Computed values

[r2SCAN] Y5SnS4 (I4/m, no. 87), point defect Se_S, 1 out of 12: average DOS within approximately ±0.4 eV of the Fermi level = 0.383 states/eV per atom
[LDA] V6AlSn (Pm-3, no. 200), point defect Cd_Al, 1 out of 4: average DOS within approximately ±0.4 eV of the Fermi level = 1.390 states/eV per atom
[HSE06] Sc4SiAsS2 (P2/m, no. 10), point defect Zn_Si, 1 out of 4: average DOS within approximately ±0.4 eV of the Fermi level = 0.269 states/eV per atom
[r²SCAN+SOC] HfPtNiZn (I-4m2, no. 119), point defect Zr_Hf, 1 out of 8: average DOS within approximately ±0.4 eV of the Fermi level = 0.441 states/eV per atom
[HSE03] BaIr4Si4 (I4/m, no. 87), point defect Sb_Si, 1 out of 12: average DOS within approximately ±0.4 eV of the Fermi level = 0.251 states/eV per atom
[PBEsol] Ni3AgIn2 (P-6m2, no. 187), point defect Si_In (6-fold site), 1 out of 12: average DOS within approximately ±0.4 eV of the Fermi level = 0.712 states/eV per atom
[PBEsol] L12 Fe3Pt (Pm-3m, no. 221), point defect Ir_Pt, 1 out of 8: average DOS within approximately ±0.4 eV of the Fermi level = 1.318 states/eV per atom, DOS spin polarization near E_F = -16.47 %, total spin moment m_s of the cell = 62.55 μB, largest local spin magnetic moment μ_spin = 2.608 μB
[PBEsol] ScHf3Pt12 (P4/mmm, no. 123), point defect v_Pt (q = 0) (site 2 of 5), periodic cell with 32 atoms: average DOS within approximately ±0.4 eV of the Fermi level = 0.322 states/eV per atom
[WC] B2 NiAl (Pm-3m, no. 221): average DOS within approximately ±0.4 eV of the Fermi level = 0.442 states/eV per atom
[PBEsol] CaNb2Pt2 (Fmmm, no. 69): average DOS within approximately ±0.4 eV of the Fermi level = 1.077 states/eV per atom, VRH shear modulus G = 11.52 GPa, Hill-averaged Young's modulus = 33.56 GPa, VRH Poisson's ratio = 0.456, speed of sound (longitudinal, polycrystalline) = 3.764 km s⁻¹, isotropic aggregate V_S = 1.068 km s⁻¹
[vdW-DF-cx] IrPd2Te6 (P-31m), neutral Te vacancy, 27-atom cell: average DOS within approximately ±0.4 eV of the Fermi level = 0.467 states/eV per atom
[MS-PBEl] WVS4 (P-3m1, no. 164): average DOS within approximately ±0.4 eV of the Fermi level = 0.153 states/eV per atom, DOS spin polarization near E_F = -52.31 %, largest local spin magnetic moment μ_spin = 0.984 μB